Calculated properties

Q: What does DFT-HSE06 give for Al5As2Sb3 in R-3m?
A: The average DOS within approximately ±0.2 eV of the Fermi level is 0.338 states/eV per atom.

Task: estimate the DFT-PBEsol result for ordered Cd0.6Hg0.4Se in R3m ((10-10) in-plane biaxial strain of +0.5%).
Answer: ΔE vs. the undeformed cell 0.288 meV/atom and mean in-plane stress (negative in compression) 0.331 GPa

Q: What does DFT-PBEsol give for Pb3Zn2S5 in C2/m?
A: The effective mass of electrons is 0.18 m_0.

Q: What does DFT-PBEsol give for TaMo5 in Cmmm (at 10 GPa) (remark: without LO-TO splitting)?
A: The maximum zone-center phonon frequency (no LO-TO splitting) is 283 cm-1.